Q: What does DFT-r2SCAN give for TaVPd10 (space group C2/m)?
A: The mean bond length between the V site and its 12 nearest neighbours is 2.739 Å.

Task: estimate the DFT-PBEsol result for Ag1 Al1 Se1 Te1 (space group I212121) (remark: doubtful).
Answer: mean high-frequency relative permittivity 8.336, mean κ_lat (T = 300 K) 1.017 W/mK, average lattice thermal conductivity of the isotopically pure crystal at 300 K 1.021 W/mK and zero-frequency electronic refractive index (directional average) 2.887

Task: estimate the DFT-HSE06 result for F8 Sn2 Zr1 (space group C2/m).
Answer: calculated energy band gap 4.96 eV

Task: estimate the SG4 result for Al3 Pd2 Sr1 (space group P6/mmm).
Answer: lowest Γ-point phonon frequency excluding acoustic modes (imaginary reported as negative) 97.88 cm⁻¹

Q: What does PET-OMat-S (machine-learned potential) give for Co1 Ir1 Mo1 W1 (space group Pmmm) (+2.4% biaxial strain in the (001) plane)?
A: The average volume per atom is 14.5 Å³/atom.

Task: estimate the DFT-PBEsol result for Ag1 Cd1 Cs1 Te2 (space group I-4m2).
Answer: bulk modulus B0 24 GPa

Task: estimate the BLYP result for Cd1 O6 Pt1 Sn2 (space group Cmmm) (-1.5% uniaxial strain along [001]).
Answer: average volume per atom 13.8 Å³/atom

Q: What does SCAN+rVV10 give for arsenopyrite-type iridium pernitride (+1.2% uniaxial strain along [010])?
A: The calculated energy band gap is 0.55 eV.

Task: estimate the DFT (LDA) result for Ir1 Na1 S2 (space group R-3m).
Answer: calculated energy band gap 0.35 eV

Task: estimate the HSE06+BSE result for Al2 Hf1 Mg1 O6 (space group R3) (on the lattice of MgGa2HfO6).
Answer: refractive index at 589 nm including excitonic effects 1.982

Q: What does DFT-HSE06 give for kotulskite (palladium monotelluride) (space group P63/mmc) (+1% biaxial strain in the (0001) plane, other dimensions held)?
A: The density of states within about 0.2 eV of the Fermi energy is 0.401 states/eV per atom, the ⟨vF⟩ is 6.800 10⁵ m/s, the strain energy Es is 3.359 meV atom⁻¹ and the average in-plane stress (tensile positive) is 2.439 GPa.

Q: What does DFT-r2SCAN give for F3 Si1 (space group Fm-3m)?
A: The lowest Γ-point phonon frequency excluding acoustic modes (imaginary reported as negative) is -96.58 cm⁻¹, the mean high-frequency relative permittivity is 2.304, the zero-frequency electronic refractive index (directional average) is 1.518 and the birefringence (ne − no) is 0.000.

Q: What does DFT-PBEsol give for C1 Mo2 Si2 Sr1 (space group P4/mmm) (remark: without LO-TO splitting)?
A: The highest-frequency Γ mode without LO–TO splitting is 572 cm⁻¹.

Task: estimate the LAK result for Ru4 Ta2 W3 (space group P-3m1) (remark: doubtful).
Answer: density of states within about 0.2 eV of the Fermi energy 0.957 states/eV per atom

Task: estimate the DFT-PBEsol result for ZnAg2TiS4 (space group I-4).
Answer: direction-averaged hole mass mh (harmonic mean) 0.959 m₀, G_Hill 14.01 GPa, Young's modulus E in the Hill approximation 39.48 GPa, elastic stiffness c11 86.93 GPa and elastic stiffness c12 65.91 GPa

Q: What does rVV10 give for Ni3 O5 Se1 (space group R3)?
A: The D_calc is 4.710 g cm⁻³, the mean distance to the closest neighbouring atom is 1.809 Å, the cell parameter a is 6.127 Å, the c lattice constant is 10.90 Å, the average distance from O to its 3 nearest neighbors is 1.897 Å and the average distance from Se to its 3 nearest neighbors is 1.794 Å.

Task: estimate the DFT-r2SCAN result for As3 Ga2 In4 Sb3 (space group P3m1) (-1% uniaxial strain along [1-100]).
Answer: lowest Γ-point phonon frequency excluding acoustic modes (imaginary reported as negative) 25.31 cm⁻¹

Task: estimate the DFT-PBEsol result for Ba2AlNbO6 (space group P4/mmm) (remark: doubtful).
Answer: static relative permittivity 226.7

Task: estimate the HSE06+D3(BJ) result for Br1 S2 Sb2 Sc1 Se2 (space group C2/m) (+2% uniaxial strain along [010]).
Answer: average volume per atom 23.4 Å³/atom

Task: estimate the r2SCAN+rVV10 result for WSTe (space group C2/m).
Answer: E_f -0.27 eV atom⁻¹

Q: What does r2SCAN+D3(BJ) give for As1 B4 P1 Sb2 (space group Pmm2)?
A: The average volume per atom is 15.0 Å³/atom.

Task: estimate the GFN1-xTB (tight binding) result for Al3 As3 Bi1 Ga1 (space group Pmm2).
Answer: average volume per atom 25.7 Å³/atom

Task: estimate the DFT-r2SCAN result for In3 Na1 P2 Te2 (space group P-4m2) (-3% biaxial strain in the (001) plane) (remark: without LO-TO splitting).
Answer: highest-frequency Γ mode without LO–TO splitting 327 cm⁻¹

Q: What does DFT-HSE06 give for SrMgTl2Cl6 (space group R-3) (remark: doubtful)?
A: The effective mass of electrons is 0.68 m₀.

Task: estimate the DFT-HSE06 result for Co2 Mo1 Ta1 W2 (space group Fmm2).
Answer: E_f 0.20 eV atom⁻¹

Task: estimate the DFT (LDA) result for Ge2 La1 Pd1 Si1 (space group I4mm).
Answer: average volume per atom 18.7 Å³/atom

Task: estimate the DFT-HSE06 result for Ca2 Cu1 Ga1 (space group Fm-3m).
Answer: calculated energy band gap 0.00 eV

Q: What does vdW-DF-cx give for Ru2 W1 Zn1 (space group Fm-3m)?
A: The average volume per atom is 14.0 Å³/atom.

Task: estimate the DFT-HSE06 result for Mg1 Ni1 P1 (space group I4/mmm).
Answer: calculated energy band gap 0.00 eV

Task: estimate the DFT-HSE06 result for As1 Fr1 N2 (space group Fd-3m).
Answer: average volume per atom 16.9 Å³/atom

Q: What does r2SCAN+D3(BJ)-ATM give for Ag1 O5 S1 Sc1 (space group C2/c)?
A: The calculated energy band gap is 3.16 eV.

Task: estimate the r2SCAN+SOC result for BaPtGa3 (space group I4mm).
Answer: E_f -0.70 eV atom⁻¹